Simulation summary

Within r2SCAN, Gd3Pd2P4 (R-3m) is found to have an energy required to release solid Gd of 3.10 eV per atom.